First-principles data

Within HSE06 hybrid DFT, V_In with added H near the a-HfO₂/a-In₃GaZn₂O₈ interface (3.2 Å into the amorphous In3GaZn2O8 from interface 1) (remark: one site in one model) is found to have a total spin magnetic moment (q = -2) of 0.00 μB, a d(H–O), shortest bond of the H atom, q = -2 of 0.967 angstrom and an IAO partial charge on H (charge state -2) of 0.39 e.

Within ωB97X-D3(BJ), gaseous SnH2(NMe2)2⁻ (doublet, anion of: bis(dimethylamido)dihydridotin) (remark: the ion is at best metastable) is found to have a lowest spin population from Hirshfeld analysis for a terminal hydrogen attached to the tin centre of 0.01, a maximum Hirshfeld spin population on a single terminal H atom bonded to the central Sn of 0.19, a minimum Hirshfeld spin population on a single dimethylamido ligand of 0.03 and a maximum Hirshfeld spin population on a single dimethylamido ligand of 0.25.